Simulation summary

* U5Si4 in C2/m: r2SCAN meta-GGA calculated density 12.85 g/cm3, atomization energy per atom 5.45 eV/atom, total density of states (TDOS) at E$_F$ 1.11 per eV per atom
* BrCaO$_6$ in Cc, monoclinic: r2SCAN meta-GGA calculated density 3.00 g/cm3, energy relative to competing phases 171 meV per atom, atomization energy per atom 3.24 eV/atom
* K$_3$TaS$_4$ (potassium tantalum sulfide) in I$\bar{4}$3m, cubic: r2SCAN meta-GGA calculated density 3.04 g/cm3, energy relative to competing phases 34 meV per atom, atomization energy per atom 4.25 eV/atom
* K$_2$W$_3$Mo$_3$Se$_6$ (potassium tungsten molybdenum selenide) in P321, trigonal: r2SCAN meta-GGA calculated density 6.68 g/cm3, energy relative to competing phases 22 meV per atom, atomization energy per atom 4.83 eV/atom
* AgIn$_5$Se$_8$ (silver indium selenide) in P$\bar{4}$2m, tetragonal: r2SCAN meta-GGA calculated density 5.35 g/cm3, energy relative to competing phases 1 meV per atom, atomization energy per atom 3.15 eV/atom
* Ti$_4$Ni$_3$Al$_5$ intermetallic in Amm2, orthorhombic: DFT (PBE) calculated density 4.80 g/cm3, energy relative to competing phases 19 meV per atom, atomization energy per atom 4.89 eV/atom, total density of states (TDOS) at E$_F$ 0.92 per eV per atom
* 1T-S$_2$V: r2SCAN meta-GGA calculated density 3.45 g/cm3, energy relative to competing phases 31 meV per atom, atomization energy per atom 4.54 eV/atom, total density of states (TDOS) at E$_F$ 0.13 per eV per atom
* ClO$_4$Sb$_2$Y in P2$_1$/c, monoclinic: DFT (PBE) calculated density 5.27 g/cm3, energy relative to competing phases -10 meV per atom, atomization energy per atom 4.95 eV/atom
* CuPt3O6 in Cmmm: r2SCAN+rVV10 calculated density 11.17 g/cm3, energy relative to competing phases -8 meV per atom, atomization energy per atom 4.65 eV/atom, total density of states (TDOS) at E$_F$ 0.15 per eV per atom
* Rb$_2$NaGdF$_6$ (rubidium sodium gadolinium fluoride) in I4/m, tetragonal: r2SCAN meta-GGA calculated density 4.39 g/cm3, energy relative to competing phases 20 meV per atom, atomization energy per atom 4.72 eV/atom
* Cs$_3$NiO$_6$ in P$\bar{1}$, triclinic: r2SCAN+U calculated density 4.01 g/cm3, energy relative to competing phases 14 meV per atom
* NiAuO$_2$ (nickel gold oxide) in P6$_3$/mmc, hexagonal: r2SCAN+rVV10 calculated density 10.61 g/cm3, atomization energy per atom 4.42 eV/atom, total density of states (TDOS) at E$_F$ 0.38 per eV per atom
* Li$_4$Mn$_4$NiAs$_4$ (lithium manganese nickel arsenide) in Cm, monoclinic: r2SCAN meta-GGA calculated density 4.69 g/cm3, atomization energy per atom 3.26 eV/atom
* CoPSe in Pca21: r2SCAN+rVV10 calculated density 6.50 g/cm3, energy relative to competing phases 19 meV per atom, atomization energy per atom 4.23 eV/atom [measured: CoPSe (pyrite-type derivative, Pa-3): density = 6.29 g/cm³ (298 K, high-pressure modification, X-ray density)]
* Mn5Ge3 in P63/mcm: r2SCAN meta-GGA calculated density 7.31 g/cm3, energy relative to competing phases -35 meV per atom, atomization energy per atom 3.67 eV/atom, total density of states (TDOS) at E$_F$ 0.41 per eV per atom
* NiPSe$_3$ in R$\bar{3}$, rhombohedral: r2SCAN+rVV10 calculated density 5.07 g/cm3, energy relative to competing phases -38 meV per atom, atomization energy per atom 3.59 eV/atom
* (H3O)H3PO4(H2PO4) in P1, no spin: r2SCAN+rVV10 calculated density 1.88 g/cm3, atomization energy per atom 4.24 eV/atom [measured: H3PO4(H2O)0.5 (alloy, P21/c): density = 1.98 g/cm³ (single crystal, X-ray density)]
* CaCrCl$_6$ (calcium chromium chloride) in R3, rhombohedral: r2SCAN+rVV10 calculated density 2.53 g/cm3, energy relative to competing phases 115 meV per atom, atomization energy per atom 3.49 eV/atom, total density of states (TDOS) at E$_F$ 0.11 per eV per atom
* CsFeGeO$_4$ in P6$_3$, hexagonal: r2SCAN+U calculated density 4.25 g/cm3
* CsLiWO$_4$ (cesium lithium tungsten oxide) in I$\bar{4}$, tetragonal: r2SCAN+rVV10 calculated density 4.59 g/cm3, energy relative to competing phases -4 meV per atom, atomization energy per atom 5.60 eV/atom
* Cu$_3$Ru$_4$O$_{12}$ (copper ruthenium oxide) in Im$\bar{3}$, cubic: r2SCAN meta-GGA calculated density 6.61 g/cm3, atomization energy per atom 4.75 eV/atom, total density of states (TDOS) at E$_F$ 0.251 per eV per atom
* MnFe$_4$Si$_3$ (manganese iron silicide) in Cmcm, orthorhombic: r2SCAN meta-GGA calculated density 6.45 g/cm3, energy relative to competing phases -9 meV per atom, atomization energy per atom 4.78 eV/atom, total density of states (TDOS) at E$_F$ 0.37 per eV per atom
* DyPt2Si in Pnma: DFT (PBE) calculated density 13.64 g/cm3, energy relative to competing phases -36 meV per atom, total density of states (TDOS) at E$_F$ 0.39 per eV per atom
* LiFeO$_2$ (lithium iron oxide) in Immm, orthorhombic: r2SCAN+U calculated density 2.94 g/cm3, energy relative to competing phases 306 meV per atom [measured: LiFeO2 (cubic, Fm-3m): density = 4.368 g/cm³ (single crystal)]